DFT-r2SCAN run on Ba3FeBi2O9 [P-3m1, #164], +6.75% shear, axes [11-20] and [1-100] finished: mean distance to the nearest neighbour = 2.226 Å, shortest distance from Fe to its first shell of neighbours = 1.945 Å, longest distance from Fe to its first shell of neighbours = 2.096 Å
r2SCAN+SOC run on NaSr2LaSe4 [P2/m, #10] finished: volume = 29.6 Å³ per atom
DFT-HSE06 run on ZnGa2SiN4 [I-42m], on the lattice of ZnIn2SiN4 finished: calculated smallest direct gap = 2.690 eV
DFT-PBEsol run on In7P2As2Sb3 [R3m] finished: volume = 30.0 Å³ per atom
r2SCAN+D3(BJ) run on Si3H12GaN [R3m] finished: calculated band gap = 4.84 eV
DFT-r2SCAN run on BaSr2Zn [P4/mmm] finished: density of states within about 0.2 eV of the Fermi level = 1.105 states/eV per atom, mean Fermi velocity = 3.120 10⁵ m/s, Drude plasma energy (mean over directions) = 2.957 eV, Drude plasma energy (in the basal plane) = 2.874 eV, Drude plasma energy (along c) = 3.116 eV, resistivity times mean free path, ρλ (mean over directions) = 22.79 10⁻¹⁶ Ω m²
DFT (LDA) run on Ba4As [Pm-3m] finished: calculated band gap = 0.00 eV
DFT-HSE06 run on Cr2MoVN4 [P3m1, #156] finished: calculated band gap = 0.00 eV
PET-OMat-S (machine-learned potential) run on double perovskite Cs2NaScBr6 finished: volume = 35.8 Å³ per atom
OFR2 run on ZrAlGe [P-62m, #189] finished: density of states within about 0.2 eV of the Fermi level = 0.643 states/eV per atom
r2SCAN+SOC run on Ba2PtAu [Amm2] finished: formation energy = -0.79 eV per atom
PBEsol+DMFT run on MoCo3 [Pm-3m, #221] finished: largest lasting moment of a d shell in the paramagnet = 0.229 μB, largest instantaneous moment of a d shell = 1.762 μB, mass enhancement of the quasiparticles = 1.538